Calculated properties

We ran r2SCAN + Landauer transport on oxygen as an impurity at the asymmetrical 52.2° (3 -4 0)//(2 -11 10) boundary (Σ = 75) in RuAl with the CsCl structure (lowest-energy decoration found, 3.0 solute atoms per nm²) (remark: this method missed its lab check on pure metals' clean boundaries) and found that its specific resistance added to the clean boundary's is 0.244 fΩ m², its specific resistance is 1.58 fΩ m², its mean electron reflection probability (incident from the (3 -4 0) grain) is 68.3 %, its mean electron reflection probability (incident from the (2 -11 10) grain) is 68.4 % and its Landauer conductance per area is 0.4310 ×10¹⁵ S/m².

When gaseous SrCl2⁺ (doublet, cation of: strontium dichloride) is calculated with ωB97X-D3(BJ), the harmonic wavenumber (mode 1 of 3 in ascending order) is 219 cm-1, the harmonic wavenumber (mode 2 of 3 in ascending order) is 229 cm-1 and the harmonic wavenumber (mode 3 of 3 in ascending order) is 325 cm-1.

When the C-Ge pair (C_i–Ge_Si) in Si (charge +1, spin 1/2, about Cs symmetry, nucleus: Si with 4 Si at 2.34 to 2.36 Å, 3.31 Å from the atom with the most spin, mean of 2 alike) is calculated with r2SCAN on HSE06 geometries (remark: sensitive to the k-mesh; rough, as it's sensitive to the k-mesh; the isotropic part lacks core polarization), the isotropic ²⁹Si hyperfine coupling a is -28.5 MHz and the axial ²⁹Si hyperfine coupling b (A∥ = a + 2b) is -5.20 MHz.

When P replacing Sc at the Σ11(113)[1-10] symmetric tilt GB of L1_2-Al3Sc (substitutional at the most compressed Sc site, one solute per 1.11 nm²) is calculated with DFT (r2SCAN) (remark: not checked against measurements; the solute relaxes over 1 Å off that site), the segregation energy from a substitutional site in bulk Al3Sc (negative if bound) is -0.32 eV.

When MoO2Cl2 adsorbate on a bare β-Ga2O3(010) slab (coverage 0.73 per nm², reacted: split into MoO2Cl (on Ga and O) and Cl (on Ga), 1 Mo-Cl bond opened) is calculated with r2SCAN+rVV10 (remark: not checked against measurements; the surface is metastable, as it has a lower form; other products may be lower), the reactive adsorption energy from the gas (negative if exothermic) is -4.30 eV.

When InGaZnO4 (R3m) with Al on 11.1% of the Zn sites (1.4×10²¹ cm⁻³) (crystal with Ga and Zn in separate layers, periodic array of neutral dopants, at the undoped r2SCAN lattice, no spin-orbit coupling) is calculated with DFT (r2SCAN) (remark: the same calculation in HSE06 missed its lab check), the calculated change in the band gap (undoped host with as many electrons in jellium) is -0.002 eV, the rise of the absorption edge (undoped host with as many electrons in jellium) is 1.355 eV, the optical effective mass (undoped host with as many electrons in jellium) is 0.465 m_e and the unscreened plasma energy (undoped host with as many electrons in jellium) is 2.01 eV.

We ran r2SCAN+rVV10 on one Sc atom on an ideal, vacancy-free hexagonal bilayer SiO2 film (free-standing) (at the first-order saddle point of the penetration path) and found that its deformation energy of the sheet is 0.33 eV.

When the gas-phase reaction CH3CH(CH3)NHCCH → CH3CHCH3 + CHCNH is calculated with a collision-limit estimate on r2SCAN-D4//PBE0-D3(BJ) with Lindemann falloff (remark: not checked against measurements), the log10 of an upper bound on the rate constant in s⁻¹ (300 °C, in 100 Pa of N2) is -1.6.